## the gas-phase reaction GeHI3 → GeHI2 + I
a collision-limit estimate on ωB97M(2)//PBE0-D3(BJ) results
remark: not checked against measurements
log10(k∞,max/s⁻¹) at 200 °C: -10.1
log10(k∞,max/s⁻¹) at 300 °C: -5.3
log10(k∞,max/s⁻¹) at 400 °C: -1.9

## the gas-phase reaction MoCl5(PH3) → MoCl5 + PH3
a collision-limit estimate on ωB97M(2)//PBE0-D3(BJ) results
remark: not checked against measurements
log10(k∞,max/s⁻¹) at 200 °C: 9.4
log10(k∞,max/s⁻¹) at 300 °C: 10.7
log10(k∞,max/s⁻¹) at 400 °C: 11.6

## the gas-phase reaction SeMe(SiH3) → SeMe + SiH3
a collision-limit estimate on r²SCAN-D4//PBE0-D3(BJ) results
remark: not checked against measurements
log10(k∞,max/s⁻¹) at 200 °C: -14.8
log10(k∞,max/s⁻¹) at 300 °C: -9.2
log10(k∞,max/s⁻¹) at 400 °C: -5.2

## gas-phase reaction LaCp3(NH2Me) → LaCp3 + MeNH2
a collision-limit estimate on ωB97M-V//PBE0-D3(BJ) results
remark: not checked against measurements
log10(k∞,max/s⁻¹) at 200 °C: 8.2
log10(k∞,max/s⁻¹) at 300 °C: 9.9
log10(k∞,max/s⁻¹) at 400 °C: 11.0

## gas-phase reaction GeH3(SiH3) → GeH2(SiH3) + H
a collision-limit estimate on PBE0-D3(BJ) results
remark: not checked against measurements
log10(k∞,max/s⁻¹) at 200 °C: -19.1
log10(k∞,max/s⁻¹) at 300 °C: -12.8
log10(k∞,max/s⁻¹) at 400 °C: -8.3

## gas-phase reaction [GaMe2(NMe2)]2 → 2 GaMe2(NMe2)
a collision-limit estimate on PBE0-D3(BJ) results
remark: not checked against measurements
log10(k∞,max/s⁻¹) at 200 °C: 0.8
log10(k∞,max/s⁻¹) at 300 °C: 4.1
log10(k∞,max/s⁻¹) at 400 °C: 6.4

## gas-phase reaction MoCl4(NCMe)2 → MoCl4(NCMe) + MeCN, NCMe: acetonitrile
a collision-limit estimate on CCSD(T)//PBE0-D3(BJ) results
remark: not checked against measurements; at the collision or kT/h limit
log10(k∞,max/s⁻¹) at 300 °C: 13.1

## the gas-phase reaction GeCl3(acac) → GeCl2(acac) + Cl, acac: acetylacetonato
a collision-limit estimate on ωB97M-V//PBE0-D3(BJ) results
remark: not checked against measurements
log10(k∞,max/s⁻¹) at 200 °C: -19.8
log10(k∞,max/s⁻¹) at 300 °C: -13.4
log10(k∞,max/s⁻¹) at 400 °C: -8.9